Simulation summary

formula, space group, system, functional, remark, result, measured
PdNiSi₄, "R-3m, #166", "neutral palladium self-interstitial (Pdᵢ), 24 atoms per supercell", PBEsol, -, density of states within about 0.4 eV of the Fermi level 0.349 states/eV per atom, -
Zr₃CN, "R3c, #161", -, LDA, -, density of states within about 0.4 eV of the Fermi level 0.613 states/eV per atom, -
BaPtP, P213, -, MS2, -, density of states within about 0.4 eV of the Fermi level 0.397 states/eV per atom, -
Mn3Co3SO5, P31m, -, PBEsol, not the ground state, density of states within about 0.4 eV of the Fermi level 0.709 states/eV per atom; spin polarisation near the Fermi level 7.58 %; largest spin moment on one atom 3.681 μB, -
HfZrTi₂N₄, "P-1, #2", "bismuth dopant on a titanium site (BiTi), sublattice concentration 1/8", LDA, -, density of states within about 0.4 eV of the Fermi level 0.375 states/eV per atom, -
Ge₂SiC, "P-4m2, #115", -, TPSS, -, density of states within about 0.4 eV of the Fermi level 0.077 states/eV per atom, -
Pt₆InSb, "P4/mmm, #123", "neutral indium-site vacancy (VIn), 32 atoms per supercell", PBEsol, -, density of states within about 0.4 eV of the Fermi level 0.536 states/eV per atom, -
La₅Sb₃, "P6₃/mcm, #193", "neutral hydrogen interstitial (Hᵢ), 32 atoms per supercell", PBE, -, density of states within about 0.4 eV of the Fermi level 0.885 states/eV per atom, -
TiMo3C2Si2, P3m1, -, PBEsol, -, density of states within about 0.4 eV of the Fermi level 0.542 states/eV per atom, -
VNbO4, I41md, -, PBEsol, -, density of states within about 0.4 eV of the Fermi level 0.409 states/eV per atom; spin polarisation near the Fermi level 76.02 %; largest spin moment on one atom 1.291 μB, -
Sn₃Si₅, "R3m, #160", "antimony dopant on a silicon site (SbSi) (site 4 of 5), +1.6% biaxial strain in the (0001) plane, 1/20 doping", PBEsol, -, density of states within about 0.4 eV of the Fermi level 0.105 states/eV per atom, -
ScHf₃Al₁₂, "P4mm, #99", -, r²SCAN, -, density of states within about 0.4 eV of the Fermi level 0.264 states/eV per atom, -
HfTi₃N₄, "Cmmm, #65", "oxygen dopant on a nitrogen site (ON) (next to 1 Hf and 5 Ti), x_O = 12.5%", r²SCAN, -, density of states within about 0.4 eV of the Fermi level 0.358 states/eV per atom, -
Ta₂NbN₃, "Amm2, #38", "oxygen dopant on a nitrogen site (ON) (next to 4 Nb and 2 Ta), sublattice concentration 1/15", PBE, -, density of states within about 0.4 eV of the Fermi level 0.087 states/eV per atom, -
B2 ScRu, "Pm-3m, #221", -, r²SCAN, -, density of states within about 0.4 eV of the Fermi level 0.791 states/eV per atom; shear modulus (Hill average) 56.77 GPa; Young's modulus (Hill average) 151.4 GPa; elastic constant C11 262.8 GPa; elastic constant C12 95.56 GPa; elastic constant C44 43.61 GPa, Young's modulus = 155 GPa (B2)
Cr3Si-type Mo₃Os, -, "neutral molybdenum-site vacancy (VMo), 32 atoms per supercell", r²SCAN, -, density of states within about 0.4 eV of the Fermi level 0.888 states/eV per atom, -
Hf₄AlNbC₆, "C2, #5", -, optB88-vdW, -, density of states within about 0.4 eV of the Fermi level 0.169 states/eV per atom, -
diamond-cubic Ge, Fd-3m, "neutral Ge vacancy, 54-atom cell", SCAN, doubtful, density of states within about 0.4 eV of the Fermi level 0.134 states/eV per atom, -
Ge₇Si, "R3, #146", "arsenic dopant on a silicon site (AsSi), sublattice concentration 1/4", PBE, doubtful, density of states within about 0.4 eV of the Fermi level 0.235 states/eV per atom, -
Zr₃O, "P6₃22, #182", "tungsten dopant on a zirconium site (WZr), sublattice concentration 1/18", PBE, -, density of states within about 0.4 eV of the Fermi level 0.650 states/eV per atom, -
PdTa₂TeS₂Se₃, -, two-dimensional structure, PBE, -, density of states within about 0.4 eV of the Fermi level 0.167 states/eV per atom; energy of mixing from PdTa2S3Se3 and PdTa2Te3Se3 as such sheets -3.256 meV/atom, -
NbMnSi, P-62m, -, PW91, -, density of states within about 0.4 eV of the Fermi level 0.729 states/eV per atom; spin polarisation near the Fermi level 21.00 %; largest spin moment on one atom 0.687 μB, -
CuInSn2O6, R3, -, r²SCAN, -, density of states within about 0.4 eV of the Fermi level 0.120 states/eV per atom, -
Ti₂InN MAX phase, -, "zinc dopant on an indium site (ZnIn), sublattice concentration 1/8", LDA, -, density of states within about 0.4 eV of the Fermi level 0.497 states/eV per atom, -
Ga₂AsBi, "R3m, #160", -, LDA, -, density of states within about 0.4 eV of the Fermi level 0.115 states/eV per atom, -
CSi₃, "P3m1, #156", -, LDA, -, density of states within about 0.4 eV of the Fermi level 0.199 states/eV per atom, -
orthorhombic palladium monosilicide, -, -, PBEsol, -, density of states within about 0.4 eV of the Fermi level 0.262 states/eV per atom, -
LaAgAl3, I4mm, "Si substituting for Al (5-fold site), 1 in 27", r²SCAN+D3(BJ), -, density of states within about 0.4 eV of the Fermi level 0.273 states/eV per atom, -
CuAl2-type Zr₂Fe, -, -, LDA, -, density of states within about 0.4 eV of the Fermi level 1.111 states/eV per atom, -
NbC, P63/mmc, "neutral Nb vacancy, 36-atom cell", PBE, -, density of states within about 0.4 eV of the Fermi level 0.468 states/eV per atom, -
Ta₄NbC₅, "R-3m, #166", "neutral niobium-site vacancy (VNb), 40 atoms per supercell", r²SCAN, -, density of states within about 0.4 eV of the Fermi level 0.282 states/eV per atom, -
Mo₆SnS₈ Chevrel phase, -, "neutral antisite tin on the molybdenum sublattice (SnMo), 30 atoms per supercell", GFN1-xTB (tight binding), "doubtful: the average over energy may be far from the value at the Fermi level itself, and can even change the other way", density of states within about 0.4 eV of the Fermi level 0.477 states/eV per atom, -